First-principles data

Within r²SCAN, BaAg2VSeS3 [P1] is found to have a magnetisation μ_0M of 0.060 T and a DOS spin polarization at E_F of 79 %.

ZrTe2 [C2/m, no. 12] was studied in r2SCAN+rVV10, where its partial DOS of Zr 4d states at E_F per eV and Zr atom equals 0.40, its partial DOS of Te 5s states at E_F per eV and Te atom equals 0.013 and its partial DOS of Te 5p states at E_F per eV and Te atom equals 0.19.

Ag3Ni3PdO8 [C2/m, no. 12] was studied in r2SCAN+U, where its formation enthalpy equals -0.71 eV per atom.

Within r²SCAN, Ni2TiGe [Fm-3m, no. 225] is found to have a bare intraband plasma frequency ħω_p of 3.76 eV, a ħω of the lowest plasmon of 16.73 eV, a solar absorptivity of the opaque material of 51 %, a T_vis of a 10 nm film of 24 % and an interband ε_2 averaged over 800–2500 nm of 21.

Within r²SCAN, ScHf2Ni4Ge4 [Immm, no. 71] is found to have a per-atom electron population of the occupied Sc(3d) states of 2.0, an E_F-referenced center of mass of the occupied Sc 3d partial DOS of -2.20 eV, a per-atom electron population of the occupied Hf(5d) states of 3.1, an E_F-referenced center of mass of the occupied Hf 5d partial DOS of -3.03 eV, a per-atom electron population of the occupied Ni(3d) states of 8.9 and an E_F-referenced center of mass of the occupied Ni 3d partial DOS of -2.26 eV.

Within r²SCAN, MgAu2In [Pmmn, no. 59] is found to have a magnitude of the In quadrupole coupling constant of 27.0 MHz and a highest In NQR frequency of 4.50 MHz.

Within r²SCAN, SrYAg2 [Amm2, no. 38] is found to have a reflectance at a wavelength of 450 nm of 45 %, a reflectance at a wavelength of 550 nm of 56 %, a reflectance at a wavelength of 633 nm of 63 % and a reflectance at a wavelength of 650 nm of 64 %.

Within r²SCAN, Nb8Pt [I4/mmm] is found to have a L* of 84, a redness (a*) of 1, a CIE 1976 b* coordinate of 6 and a colour coordinate C* (CIELAB) of 6.